DFT results

When orthorhombic ordered Sn₀.₂₅Si₀.₇₅C (space group Amm2) ([001] axis strained uniaxially by +4.5%) is calculated with PBE, the lattice parameter a is 3.185 Å, the b is 6.385 Å, the length of lattice vector c is 9.543 Å, the crystallographic density Dx is 4.295 g/cm^3, the mean distance to the closest neighbouring atom is 1.939 Å and the minimum distance from Si to its nearest neighbors is 1.864 Å.